First-principles data

Q: What does PET-OMat-S (machine-learned potential) give for a hafnium dopant on a tantalum site (site 2 of 3) in Ta-Nb-W compound Ta2NbW3 (space group C2/m, monoclinic) (1 in 12)?
A: The substitution energy is 0.60 eV.

Q: What does HISS give for a neutral boron interstitial in calcium lanthanum cobalt phosphide CaLaCo4P4 (space group P4/mmm, tetragonal) (40-atom cell)?
A: The average DOS within approximately ±0.4 eV of the Fermi level is 0.246 states/eV per atom, the spin polarization around the Fermi energy is 4.57 %, the net magnetic moment of the simulation cell (spin only) is 20.32 μB and the largest local spin magnetic moment μ_spin is 1.446 μB.

Q: What does PET-MAD-S 1.6+D3(BJ) (machine-learned potential) give for a neutral sulfur vacancy (site 3 of 3) in Cd6S5Se (space group R3, rhombohedral) (24-atom cell, from the pure elements)?
A: The formation energy E_f is 3.23 eV.

Q: What does r2SCAN meta-GGA give for a (100) film of Ni2AuZn (about 8 Å thick (on the ordered crystal's own axes), with Cu for the outermost Au) (remark: doubtful: the cells may be in different spin or electronic states, so their differences needn't come from the stated change)?
A: The vacuum work function is 4.78 eV.